First-principles data

## GeSi₁₅ in Amm2, neutral V_{Si} center (site 6 of 8), 32-site supercell
r2SCAN meta-GGA results
calculated electronic gap between occupied and empty levels: 0.000 eV

## GaP in R3̄m, neutral V_{P} center, 28-site supercell
DFT (PBE) results
avg. 1NN radial relaxation around the defect (+ outward, − inward): -0.190 angstrom
maximum host-atom displacement: 0.393 angstrom

## TiVS2 in Pmc21, (010) surface, 11.6 Å film
DFT-LDA results
remark: doubtful: it includes the strain energy of another functional's geometry
surface energy σ: 2.1 J m-2

## InGaPAs in Pm, (010) surface, 18.3 Å film
HSE06@PBE results
calculated smallest direct gap: 1.609 eV

## GaSb(100) surface in I4̄m2, slab thickness = 11.1 Å
DFT (PBE) results
workfunction: 4.4 eV
experiment: GaSb (F-43m): work function 4 eV (single crystal, (100) face, p-type)

## VCr₂Se₂Te₄, freestanding sheet
r2SCAN meta-GGA results
density of electronic states g(E) within roughly 0.4 eV on either side of the Fermi level: 0.407 states/eV per atom
spin polarization near the Fermi level: 44.14 %
maximum local spin moment: 2.613 μB

## Sr2ZrSnO6 in P4/mmm
DFT (PBEsol) results
single-crystal elastic constant C44: 78.40 GPa
maximum zone-centre vibrational frequency of the computational cell: 808.4 cm^-1
Hill-averaged Poisson ratio: 0.259
longitudinal wave velocity of the polycrystalline aggregate: 7.020 km s⁻¹
transverse acoustic velocity vT in polycrystalline form: 4.006 km s⁻¹
Debye temperature derived from elastic moduli: 553.1 K

## CrMo3C2N2 in P-6m2, neutral N-on-C antisite, 32-atom cell
r2SCAN meta-GGA results
density of electronic states g(E) within roughly 0.4 eV on either side of the Fermi level: 0.413 states/eV per atom